Calculations on Ag_Rh in La5Rh2Au (space group Fmmm) (1/8 substitution) with DFT-PBEsol yield a ΔE_sub of 1.2 eV.
Calculations on Pb_Pd in L12 FePd3 (space group Pm-3m) (1/24 substitution) with DFT-HSE06 (remark: doubtful: it includes the strain energy of another functional's geometry) yield a ΔE_sub of 0.0 eV.
Calculations on Ge_Se in 1T-titanium(IV) selenide (1/18 substitution) with DFT-HSE06 (remark: doubtful: it includes the strain energy of another functional's geometry) yield a ΔE_sub of 3.3 eV.
With DFT-HSE06, we obtain for S_Se (site 1 of 2) in BaGa2Se4 (space group Cccm) (1/16 substitution) (remark: doubtful: it includes the strain energy of another functional's geometry) a ΔE_sub of -0.1 eV.
With AM05, we obtain for Pb_Si (site 3 of 3) in Mg9Si5 (space group P6_3/m) (1/10 substitution) (remark: doubtful: it includes the strain energy of another functional's geometry) a ΔE_sub of 0.3 eV.
With optB88-vdW, we obtain for Te_As in AlB3P3As (space group Pm) (1/8 substitution) (remark: doubtful: it includes the strain energy of another functional's geometry) a ΔE_sub of 2.3 eV.
Calculations on Na substituting for Ba (site 3 of 3) in Ba5Nb4O15 (space group P-3m1) (1 in 5) with r2SCAN+D3(BJ)-ATM yield a ΔE_sub of 5.7 eV.
With mBEEF, we obtain for In substituting for Sc (6-fold site) in Sc7Cl12 (space group R-3) (1 in 14) (remark: doubtful: it includes the strain energy of another functional's geometry) a ΔE_sub of 1.5 eV.